Simulation summary

At the PBEsol ΔSCF on r²SCAN+rVV10 geometries level, an N atom (in C6H18HfN3; bonded to 2 C and Hf, and to Hf of the surface; one of 2 alike) of the adsorbed product of the step Hf(NMe2)4 → Hf(NMe2)3* + NMe2* on bare monoclinic HfO2(-111) (coverage 0.76 per nm²) (remark: its lab check passed, but had no case like this; the product may have lower forms) shows a binding energy E_b of the nitrogen 1s level with respect to the vacuum level of the surface without adsorbates (calibrated to one measured line) of 403.43 eV.
At the r²SCAN+rVV10 level, an O atom (bonded to C and Si, and to Ga of the surface) of intact adsorbed Si(OEt)4 on bare amorphous InGaZnO4 (coverage 0.86 per nm²) (remark: one small patch, and a learned potential made the glass; at best metastable, as a reacted form is lower) shows an O–C bond length of 1.44 Å, an O–Si bond length of 1.90 Å, an adsorbate–surface O–Ga bond length of 1.90 Å and a Δz above the uppermost heavy atom of the adsorbate-free surface of -0.1 Å.
According to PBEsol ΔSCF on HSE06+D3(BJ) geometries, an O atom (bonded to 1 H at 0.97 Å and 2 Hf at 2.10 to 2.17 Å; bonded to the added H; 1.1 Å into the amorphous HfO2 from the interface) at interstitial H (charge +1; 0.2 Å into the amorphous HfO2 from the interface) in a stack of non-crystalline HfO₂ on top of a single MoS₂ monolayer (remark: atoms' shifts narrowly missed their lab check; one small model of the interface) has a ΔBE(O 1s) vs. the interior mean of defect-free amorphous HfO₂ of 1.46 eV, an initial-state O 1s CLS vs. the mean line of the defect-free a-HfO₂ interior of 1.00 eV and a final-state shift ΔE_FS(O 1s) vs. the mean line inside a-HfO₂ without the defect of 0.46 eV.
At the RPBE + dilute-defect thermodynamics level, a Si self-interstitial (Siᵢ) in orthorhombic rhodium monosilicide (RhSi) (space group Pnma, No. 62) (lowest-energy non-dumbbell interstitial found, in an open site) (remark: not checked against measurements) shows an apparent activation energy of defect formation at 300 °C in the perfectly stoichiometric compound of 2.78 eV, an E_f^eff (300 °C, 0.2 at.% excess Rh) of 4.28 eV and an E_f^eff (300 °C, 0.2 at.% excess Si) of 1.44 eV.
According to ωB97M-V//ωB97X-D3(BJ), the reactant-complex minimum on the gas-phase potential energy surface for SiCl₃(CH₂CH₂CH₃) + Si(OCH₃)(OSiH₃)₃ → Si(OSiH₃)₃(OSiCl₂(CH₂CH₂CH₃)) + CH₃Cl (singlet; second reactant: a molecular model of a methoxy group; surface modeled: silica) (remark: not checked against measurements) has a relative enthalpy at 298 K (vs. separated reactants) of -27.1 kJ/mol.
According to r²SCAN+rVV10, the reaction Hf(NO3)4 → HfN4O12* (with its ring open) at a full inhibitor layer of acetic acid (bound by AcOH → C2H3O2* + ½ H2; 6.7 per nm²) on bare Cu(111) (1.48 nm² cell) (remark: an unconfirmed saddle; the inhibitors move aside, over an unknown barrier) has a partial charge of the reacting N atom at the transition state from Bader analysis of 0.65 e and a partial charge of the reacting O atom at the transition state from Bader analysis of -0.78 e.
At the binary-encounter-Bethe (BEB) theory on Hartree-Fock orbitals with an ωB97M-V threshold level, gaseous CHFCl2 (name: dichlorofluoromethane) (remark: not checked against measurements) shows a total ionisation cross section σ_ion for 100 eV electrons of 8.54 Å², a total ionisation cross section σ_ion for 200 eV electrons of 6.99 Å², a total ionisation cross section σ_ion for 500 eV electrons of 4.20 Å² and a total ionisation cross section σ_ion for 1000 eV electrons of 2.57 Å².
At the r²SCAN level, a Zn atom (bonded to 4 O; 3.89 Å from the defect) at an O vacancy holding one H (charge +1; as H on metal; the missing O was bonded to 1 In and 2 Zn; nearest metals Zn at 1.8 Å, In at 2.0 Å, Zn at 3.0 Å, Zn at 3.1 Å and Ga at 3.1 Å) in a-InGaZnO (In:Ga:Zn = 1:1:4) (remark: such values missed their lab check; a learned potential made the glass) shows an electric quadrupole interaction constant C_Q(⁶⁷Zn) of 21.8 MHz and an asymmetry parameter η of the electric field gradient tensor of 0.61.
According to PBE0-D3(BJ)//ωB97X-D3(BJ), the gas-phase ion-pair formation e⁻ + OMCTS → C8H23O4Si4⁺ (SMILES [CH2][Si]1(C)O[Si](C)(C)O[Si](C)(C)O[Si](C)(C)O1) (rearranged) + H⁻ + e⁻ (parent molecule: octamethylcyclotetrasiloxane) (remark: not checked against measurements) has a thermochemical threshold at 0 K of 8.82 eV.
According to transition-state theory on r²SCAN+rVV10, HfCl4 adsorbed on a full inhibitor layer of ethanethiol (bound by EtSH → C2H5S* + ½ H2; 6.3 per nm²) on clean Ru(0001) (simulation cell cross-section 1.57 nm²) (remark: not checked against measurements; with estimated vibrations) has a common logarithm of k_des in s⁻¹ for the molecularly adsorbed species leaving intact at 150 °C of 12.9.
At the PBE0-D3(BJ)/SMD//B3LYP-D4 level, H₃O⁺-mediated acid hydrolysis of Ge(OH)₃-F at the germanium–fluorine bond in aqueous media (3 added explicit waters, c(etchant) = 1 mol/L, along the associative path) (remark: this method missed its lab check; the change with temperature is unreliable; probably too high, as the hydronium must stay beside the bond) shows a log₁₀(k_TST/s⁻¹) per bond (80 °C, [etchant] = 1 M) of 1.2 and a log₁₀(k_TST/s⁻¹) per bond (160 °C, [etchant] = 1 M) of 1.3.
At the r²SCAN level, Si-site B (B_Si) in orthorhombic disilicon dinitride oxide (Si₂N₂O) (space group Cmc2₁, No. 36) (minimum-energy configuration at every charge state) (remark: not checked against measurements) shows a trace of the relaxation volume tensor for q = -1, E_F at the VBM of -6.2 Å^3, a relaxation volume of the defect with charge -1, electron chemical potential at the CBM of -16.9 Å^3, a change in formation energy per unit tensile biaxial strain in the (001) plane for charge state -1 with the Fermi level at the valence band maximum of 87 meV/% and a rate of change of formation energy with axial tensile strain, stress applied along [100] only, charge -1, electron chemical potential at the valence band maximum of 24 meV/%.